Simulation summary

r2SCAN with half a core hole predicts that an O atom (neighbours Ga at 1.85 Å (which has 5 O), Zn at 2.08 Å (4 O), In at 2.16 Å (6 O), In at 2.19 Å (6 O)) in amorphous InGaZnO4 (cooled at 3 K/ps) (defect-free, quenched sample 4, 1 eV broadening, energy scale calibrated to ZnO's measured peak) (remark: such values missed their lab check; a learned potential made the glass) has an oxygen K-edge photoabsorption onset (defined by σ reaching 0.25 Mb) of 532.51 eV, a center of gravity of the O K-edge absorption from 528 to 548 eV of 538.97 eV, an energy position of peak 1 of 3 in the O K-edge X-ray absorption near-edge structure of 535.4 eV, an absorption peak position E_peak at the O K edge (peak 2 of 3) of 540.0 eV and an energy of the 3rd of 3 peaks in the O K-edge XAS spectrum of 543.4 eV.